{"formula": "AgSr2Zn", "sg": "#6", "xc": "r²SCAN", "N(E) within ~0.4 eV of E_F [states/eV per atom]": 0.702}
{"formula": "Cu2InSeS2", "sg": "Cc", "case": "Te substituting for Se, 1 in 6", "xc": "PBEsol", "N(E) within ~0.4 eV of E_F [states/eV per atom]": 0.446}
{"formula": "AlLa2Pt4Si3", "sg": "#21", "case": "Pb at the Si position (4-fold site), 1 in every 9 substituted", "xc": "PBEsol", "N(E) within ~0.4 eV of E_F [states/eV per atom]": 0.530}
{"formula": "BiSeY", "sg": "#129", "case": "S at the Se position, 25% S-doped", "xc": "WC", "remark": "doubtful: the k-mesh, or the interpolation on it, may be too coarse", "N(E) within ~0.4 eV of E_F [states/eV per atom]": 0.223}
{"formula": "Cu2Ge", "sg": "#129", "case": "neutral Cu-site vacancy (12-fold site), calculated in a cell of 24 atoms", "xc": "r2SCAN+D3(BJ)-ATM", "N(E) within ~0.4 eV of E_F [states/eV per atom]": 0.325}
{"formula": "Ni6Ta7", "sg": "#166", "xc": "r²SCAN", "N(E) within ~0.4 eV of E_F [states/eV per atom]": 0.887}
{"formula": "AuV", "sg": "#129", "case": "neutral Au-on-vanadium antisite defect, calculated in a cell of 32 atoms", "xc": "r2SCAN+rVV10", "N(E) within ~0.4 eV of E_F [states/eV per atom]": 0.950}
{"formula": "Ta3W2Mo", "sg": "Pm", "case": "neutral Ta vacancy (next to 5 Ta and 3 W), 36-atom cell", "xc": "MS0", "N(E) within ~0.4 eV of E_F [states/eV per atom]": 0.740}
{"formula": "orthorhombic PW", "case": "Ag at the W position, 1 in every 16 substituted", "xc": "optB88-vdW", "N(E) within ~0.4 eV of E_F [states/eV per atom]": 0.475}
{"formula": "Ti5Te4", "sg": "I4/m", "xc": "r²SCAN", "N(E) within ~0.4 eV of E_F [states/eV per atom]": 0.764}
{"formula": "Ag2Sr2Y", "sg": "#127", "xc": "HSE06", "N(E) within ~0.4 eV of E_F [states/eV per atom]": 0.691}
{"formula": "GeMo3Nb3Sn", "sg": "#146", "xc": "HSE06", "N(E) within ~0.4 eV of E_F [states/eV per atom]": 0.330}
{"formula": "MnSi2", "sg": "#139", "xc": "HSE12s", "N(E) within ~0.4 eV of E_F [states/eV per atom]": 0.259, "spin polarisation of the electronic states near the Fermi level [%]": -3.51, "largest local magnetic moment (spin contribution) [Bohr magnetons]": 2.699}
{"formula": "Cu2O3Sr", "sg": "#65", "case": "Rb at the Sr position, 1 in every 6 substituted", "xc": "r2SCAN+SOC", "N(E) within ~0.4 eV of E_F [states/eV per atom]": 0.285}
{"formula": "In3Sn", "sg": "#139", "case": "Sb at the Sn position, 1 in every 8 substituted", "xc": "r²SCAN", "remark": "doubtful", "N(E) within ~0.4 eV of E_F [states/eV per atom]": 0.401}
{"formula": "In2IrMg4Pd", "sg": "#187", "case": "neutral Mg-site vacancy (next to 3 In, 1 Ir, 4 Mg and 3 Pd), calculated in a cell of 32 atoms", "xc": "SG4", "N(E) within ~0.4 eV of E_F [states/eV per atom]": 0.447}
{"formula": "Hf7TiMo6", "sg": "Pm", "xc": "PBEsol", "N(E) within ~0.4 eV of E_F [states/eV per atom]": 1.249, "energy relative to the composition-weighted average of Ti4Mo3 and Hf4Mo3 in their R-3m forms [meV/atom]": 7.835}
{"formula": "AgAl6Cu", "sg": "#225", "case": "neutral Cu-on-Al antisite defect, calculated in a cell of 32 atoms", "xc": "PBEsol", "remark": "doubtful", "N(E) within ~0.4 eV of E_F [states/eV per atom]": 0.362}
{"formula": "MoTa3W4", "sg": "#146", "case": "neutral W-on-Ta antisite defect, calculated in a cell of 32 atoms", "xc": "PBEsol", "N(E) within ~0.4 eV of E_F [states/eV per atom]": 0.731}
{"formula": "NbWV2S8", "sg": "Imm2", "case": "P substituting for S (site 2 of 4), 1 in 16", "xc": "LDA", "N(E) within ~0.4 eV of E_F [states/eV per atom]": 0.478, "M_tot per cell [Bohr magnetons]": 0.006, "largest local magnetic moment (spin contribution) [Bohr magnetons]": 0.001}
{"formula": "Mn3Fe2Si3", "sg": "P63/mcm", "case": "Mg substituting for Mn, 1 in 12", "xc": "r²SCAN", "N(E) within ~0.4 eV of E_F [states/eV per atom]": 0.520, "spin polarisation of the electronic states near the Fermi level [%]": -36.74, "M_tot per cell [Bohr magnetons]": 42.99, "largest local magnetic moment (spin contribution) [Bohr magnetons]": 3.276}
{"formula": "Au3Zn13", "sg": "#38", "case": "neutral Zn-site vacancy (site 1 of 7), calculated in a cell of 32 atoms", "xc": "HSE06", "N(E) within ~0.4 eV of E_F [states/eV per atom]": 0.240}
{"formula": "HgPbSn2Te4", "sg": "#47", "xc": "PBEsol", "N(E) within ~0.4 eV of E_F [states/eV per atom]": 0.310}
{"formula": "moncheite (PtTe2)", "xc": "MVS", "N(E) within ~0.4 eV of E_F [states/eV per atom]": 0.305}
{"formula": "MoIrSi", "sg": "Pnma", "case": "neutral Si vacancy, 24-atom cell", "xc": "HSE12s", "N(E) within ~0.4 eV of E_F [states/eV per atom]": 0.481}
{"formula": "Fe3Ni4PdPt4", "sg": "#6", "xc": "PBEsol", "N(E) within ~0.4 eV of E_F [states/eV per atom]": 0.968, "spin polarisation of the electronic states near the Fermi level [%]": -52.31, "largest local magnetic moment (spin contribution) [Bohr magnetons]": 3.118}
{"formula": "C15 Co2Ti", "sg": "#227", "case": "Ge at the Ti position, 25% Ge-doped", "xc": "GAM", "N(E) within ~0.4 eV of E_F [states/eV per atom]": 1.521}
{"formula": "YZn6Zr", "sg": "#187", "xc": "HSE06", "N(E) within ~0.4 eV of E_F [states/eV per atom]": 0.341}
{"formula": "SrAg2GaGe", "sg": "I4mm", "case": "neutral Ag vacancy, 25-atom cell", "xc": "r²SCAN", "N(E) within ~0.4 eV of E_F [states/eV per atom]": 0.411}
{"formula": "Ag2AuIn2", "sg": "#42", "xc": "WC", "N(E) within ~0.4 eV of E_F [states/eV per atom]": 0.301}
{"formula": "P2Rh5Y2", "sg": "#123", "case": "neutral P-site vacancy, calculated in a cell of 36 atoms", "xc": "HSE06", "N(E) within ~0.4 eV of E_F [states/eV per atom]": 0.437}
{"formula": "MgFe2", "sg": "Fd-3m", "xc": "PBEsol", "N(E) within ~0.4 eV of E_F [states/eV per atom]": 0.980, "spin polarisation of the electronic states near the Fermi level [%]": -17.14, "largest local magnetic moment (spin contribution) [Bohr magnetons]": 1.641}